Computed values

In5Ga2P5As2 [Imm2]
functional: BEEF-vdW
remark: doubtful: it includes the strain energy of another functional's geometry
E$_{f}$: -0.24 eV atom⁻¹

Cs$_{2}$LiRhF$_{6}$ [Fm$\bar{3}$m]
functional: rSCAN
E$_{f}$: -2.58 eV atom⁻¹